compound & case & theory & remark & result \\
\hline
amorphous SiO2 slab bearing 1.4 free OH groups per square nanometer & one impact of a neutral 35 eV Ar atom, perpendicular impact, aimed 0.34 Å laterally from an O atom lying 0.6 Å beneath the top and 1.46 Å from a Si atom 1.2 Å beneath the top, 0 K slab & r²SCAN molecular dynamics & the total energy wasn't well conserved; one trajectory, not a mean; a learned potential made the glass & final KE of the retained atoms (t = 347 fs) 10.18 eV; final ΔE_pot (t = 347 fs) 11.96 eV; E_diss (damping into the surrounding solid, end of the 347 fs run) 13.74 eV \\
rearranged form of amorphous Si3N4 with F and NH & one impact of a neutral 25 eV H atom, incident along the normal, aimed at a point 0.1 Å from the highest Si atom, on a line that passes 0.69 Å from F 0.6 Å above the top and 0.10 Å from Si 0.8 Å below the top, slab at 0 K & r²SCAN molecular dynamics & one trajectory, not a mean; a learned potential made the glass & final KE of the retained atoms (t = 78 fs) 1.80 eV; final ΔE_pot (t = 78 fs) 1.49 eV; E_diss (damping into the surrounding solid, end of the 78 fs run) 0.13 eV \\
single-layer WS2 & one impact of a neutral 25 eV Ar atom, impacting along the normal, in-plane distances 1.08 Å from the uppermost S and 1.12 Å from W 1.6 Å below the top, at 0 K & r²SCAN molecular dynamics & one trajectory, not a mean & final KE of the retained atoms (t = 702 fs) 5.62 eV; final ΔE_pot (t = 702 fs) 9.83 eV; E_diss (damping into the surrounding solid, end of the 702 fs run) 4.53 eV \\
hydroxylated α-Al2O3(0001), with 15.3 bridging OH per nm² & one impact of a neutral 25 eV Ar atom, incident along the normal, on a line that passes 1.44 Å from H 0.8 Å above the top and 0.95 Å from O at the top, slab at 0 K & r²SCAN molecular dynamics & the total energy wasn't well conserved; one trajectory, not a mean & final KE of the retained atoms (t = 294 fs) 6.17 eV; final ΔE_pot (t = 294 fs) 6.21 eV; E_diss (damping into the surrounding solid, end of the 294 fs run) 8.93 eV \\
Si0.5Ge0.5(100)-(2×1), with one Cl on each dimer atom & one impact of a neutral 35 eV Ar atom, incident along the normal, aimed at a point 0.1 Å from the middle of the widest gap between the top atoms, on a line that passes 1.85 Å from Ge 1.2 Å below the top and 0.23 Å from Ge 2.5 Å below the top, slab at 0 K & r²SCAN molecular dynamics & the slab is thin for this impact; one trajectory, not a mean & final KE of the retained atoms (t = 384 fs) 3.37 eV; final ΔE_pot (t = 384 fs) 10.52 eV; E_diss (damping into the surrounding solid, end of the 384 fs run) 18.34 eV \\
unsupported monolayer h-BN & one impact of a neutral 5 eV F atom, incident along the normal, aimed at a point 0.1 Å from the highest B atom, on a line that passes 0.10 Å from B at the top and 1.38 Å from N at the top, slab at 0 K & r²SCAN molecular dynamics & an atom too slow to escape was removed all the same; one trajectory, not a mean & final KE of the retained atoms (t = 148 fs) 2.42 eV; final ΔE_pot (t = 148 fs) 2.17 eV; E_diss (damping into the surrounding solid, end of the 148 fs run) 0.21 eV \\
hydroxylated m-HfO2(-111) slab, 2.3 OH nm⁻² terminal and 2.3 OH nm⁻² bridging, after exchanging 3.1 OH per nm² for Cl & one impact of a neutral 25 eV Ar atom, perpendicular impact, aimed 0.33 Å laterally from a Hf atom lying 1.4 Å beneath the top and 1.66 Å from an O atom 0.9 Å beneath the top, 0 K slab & r²SCAN molecular dynamics & one trajectory, not a mean & final KE of the retained atoms (t = 262 fs) 5.80 eV; final ΔE_pot (t = 262 fs) 5.60 eV; E_diss (damping into the surrounding solid, end of the 262 fs run) 2.41 eV \\